Computed values

Calculations on calcium bismuth telluride (Ca8Bi5Te) [I-4, No. 82] with r2SCAN+rVV10 yield a G of 21 GPa and a Young's modulus E of 53 GPa. With r2SCAN meta-GGA, we obtain for ZnAlAsSe [Pmm2, No. 25] a bulk modulus of 68 GPa. Calculations on Ba2YBiO6 [R-3] with HSE06 hybrid DFT yield a computed Eg^dir of 3.80 eV. Calculations on a (100) slab of bismuth rhodium selenide (BiRhSe) [P2_13, No. 198] with r2SCAN meta-GGA yield a surface energy γ of 0.83 J m⁻². With r2SCAN meta-GGA, we obtain for zirconium silicide (Zr8Si) [I4/mmm, No. 139] a density of 6.43 g cm⁻³, an E_compound − E_competing phases of 140 meV atom⁻¹, an atomization energy per atom of 5.71 eV per atom and a total DOS at the Fermi energy of 0.88 per eV per atom. Calculations on hafnium tantalum silicide (HfTa3Si2) [Fmm2, No. 42] with r2SCAN meta-GGA yield a heat of formation of -0.64 eV per atom. With r2SCAN+U, we obtain for Fe2Ge3O8 [C2/m] a ΔG(*OH) of 0.09 eV, an OER overpotential of 1.23 V, a ΔG_O* − ΔG_OH* of 2.46 eV and a distance of the descriptor ΔG(*O) − ΔG(*OH) from 1.6 eV of 0.86 eV. Calculations on the Ti-Co-Ga compound TiCo4Ga3 [I4/mmm, No. 139] with r2SCAN meta-GGA yield a total magnetic moment per atom of 0.00 μ_B/atom.